According to DFT-r2SCAN, a Ta_Ti center (next to 4 Al and 8 Co) in orthorhombic Ti2NbCo6Al3 [Pmm2] (1 in every 8 substituted) has a length of lattice vector a of 3.755 angstrom, a lattice parameter b of 3.911 angstrom, a cell parameter along the c axis of 10.25 angstrom, an average nearest-neighbor distance at the 12-coordinate dopant site of 2.583 angstrom and a relative variation of the volume per atom of 0.587 %. According to DFT-PBEsol, a W_Mg center in LiNbO3-type magnesium titanium trioxide [R3c] (1 in every 8 substituted) (remark: doubtful: the result may have an error that comes from the set-up or the analysis) has a largest atomic spin magnetic moment of 0.734 μB. At the DFT-HSE06 level, the (010) surface plane of orthorhombic TiWB2 [Pmc2_1] (13.4 Å slab) shows a D(E) averaged from about 0.2 eV below to about 0.2 eV above EF of 0.261 states/eV per atom. At the DFT-PBEsol level, a (110) film of Sr4ZnIn (about 8 Å thick, with Al for the outermost In) shows a calculated bandgap energy of 0.00 eV. According to DFT-r2SCAN, a slab cut parallel to the (110) plane of SrSc4Zn5 (about 7 Å thick, orientation given in the ordered crystal's axes, with calcium in place of the outermost strontium) has a D(E) averaged from about 0.2 eV below to about 0.2 eV above EF of 0.824 states/eV per atom. At the DFT-r2SCAN level, zinc blende copper monochloride shows a length of lattice vector a of 5.356 angstrom, a crystal density of 4.280 g/cm3, a mean nearest-neighbour distance of 2.319 angstrom and a mean bond length at the Cl site for 4-fold coordination of 2.319 angstrom. As measured, CuCl (F-43m) has a = 5.418 Å (nantokite, zincblende) and a density of 4.136 g/cm³ (nantokite, 298 K). At the vdW-DF-cx level, the (100) surface plane of orthorhombic K2PdTe2 [Immm] (12.0 Å slab) shows a vacuum work function of 3.24 eV. At the vdW-DF-C09 level, a S_Te center (site 5 of 7) in rhombohedral MgCd5ZnTe7 [R3m] (1 in every 21 substituted) (remark: doubtful: it includes the strain energy of another functional's geometry) shows a substitutional energy of -0.92 eV. At the DD-RSH-CAM level, monoclinic K2Cd2STeSe [Cm] shows a calculated bandgap energy of 2.69 eV. At the PBEsol+DMFT level, a Ti_Cr center in cubic WCr2 [Fd-3m] (1 in every 16 substituted) shows a largest lasting magnetic moment of any d shell in the paramagnetic regime of 0.266 μB and a largest instantaneous d-shell moment m_inst of 1.949 μB. According to PET-MAD-S 1.6 (machine-learned potential), monoclinic AuAg5Zn6 [C2/m] (remark: doubtful; without LO-TO splitting) has an ω_max(Γ) of 169 1/cm. At the DFT-r2SCAN level, C substituting for As (site 2 of 5) in Ga4Al2As5Sb [P1] (1 in 10) shows a length of lattice vector a of 3.923 angstrom, a lattice parameter b of 6.609 angstrom, a cell parameter along the c axis of 10.60 angstrom, an average nearest-neighbor distance at the 4-coordinate dopant site of 2.042 angstrom and a relative variation of the volume per atom of -5.328 %. According to DFT-PBEsol, the (110) surface plane of tetragonal Hf2ZrCo3 [P4/mmm] (4.4 Å slab) has a mean nearest-neighbour distance of 2.474 angstrom, a vertical distance between the film's topmost and bottommost nuclei of 2.324 angstrom and a closest atom–atom distance of 2.466 angstrom. At the DFT-r2SCAN level, a neutral Zr-on-Al antisite in ZrTa2AlC2 [P63/mmc] (48-atom cell) (remark: doubtful: the average over energy may be far from the value at the Fermi level itself, and can even change the other way) shows a D(E) averaged from about 0.4 eV below to about 0.4 eV above EF of 0.305 states/eV per atom. According to DFT (LDA), a Ge_Bi center in a sheet of SrBiSe2F (1 in every 4 substituted) (remark: doubtful) has a vacuum work function of 5.47 eV. At the HSEsol level, Sr2PtNiO6 [R-3] shows a calculated bandgap energy of 0.69 eV. According to DFT-HSE06, a V_N^0 center (next to 2 Ga and 4 Sc) in monoclinic ordered Sc0.75Ga0.25N [C2/m] (32-atom supercell) has a calculated highest occupied to lowest unoccupied eigenvalue gap of 0.000 eV. According to DFT-HSE06, the (001) surface of Ca2CdO3 [Immm] (5.0 Å film) has a calculated bandgap energy of 1.75 eV. At the SOGGA level, an Al_Ge center (site 3 of 3) in orthorhombic Sr2PtCu3Ge4 [C222] (1 in every 12 substituted) shows a D(E) averaged from about 0.4 eV below to about 0.4 eV above EF of 0.436 states/eV per atom. According to DFT-PBEsol, a V_Si^0 center in rhombohedral zinc metasilicate [R32] (40 atoms per supercell, pure elements as reference) (remark: doubtful) has a formation energy of 11.29 eV. At the optB88-vdW level, a V_Te^0 center in tetragonal Pd5Ag2Te [I4mm] (32 atoms per supercell, pure elements as reference) (remark: doubtful: it includes the strain energy of another functional's geometry) shows a formation energy of 1.39 eV. According to rVV10, a 2D sheet of monoclinic W3Mo2S6Se4 [Cm] (1-layer) has a cleaving energy of 0.46 J m-2. At the vdW-DF-C09 level, Hg substituting for Cd in stannite Cu2CdGeSe4 [I-42m] (1 in 5) (remark: doubtful: it includes the strain energy of another functional's geometry) shows a substitutional energy of 0.51 eV. According to HSE03, Sc4PtNi2Au [R-3m] has a D(E) averaged from about 0.2 eV below to about 0.2 eV above EF of 0.529 states/eV per atom. At the PBEsol+DMFT level, monoclinic WMoVSe6 [Cm] shows a calculated bandgap energy of 0.00 eV. At the DFT (LDA) level, the (110) surface plane of cubic Mn2RuSn [F-43m] (4.3 Å slab) (remark: doubtful: it includes the strain energy of another functional's geometry) shows a surface energy σ of 2.18 J m-2. At the DFT-PBEsol level, Cl substituting for F in SrPdF6 [R-3m] (1 in 24) shows a calculated largest eigenvalue gap in the neighborhood of the Fermi level of 1.293 eV and a calculated highest occupied to lowest unoccupied eigenvalue gap of 1.293 eV. At the PBEsol+DMFT level, monoclinic Ni2CuTeS5 [Cm] shows a calculated bandgap energy of 0.00 eV. At the DD-r2SCANH level, a Ru_Ni center in hexagonal barium nickel trioxide [P6_3mc] (1 in every 6 substituted) shows a calculated highest occupied to lowest unoccupied eigenvalue gap of 1.317 eV, a total magnetic moment per cell of 2 μB and a largest atomic spin magnetic moment of 1.463 μB. At the mBJ level, P substituting for Mg in MgB4 [Pnma] (1 in 8) shows a calculated highest occupied to lowest unoccupied eigenvalue gap of 0.000 eV. According to DFT-HSE06, the (001) surface of CsAgCl2 [Cmcm] (5.5 Å film) has an E_vac − E_VBM of 6.44 eV. At the DFT-HSE06 level, a Pd_La^0 center (6-fold site) in hexagonal LaPd4B [P6/mmm] (36 atoms per supercell, pure elements as reference) (remark: doubtful: it includes the strain energy of another functional's geometry) shows a formation energy of 4.13 eV.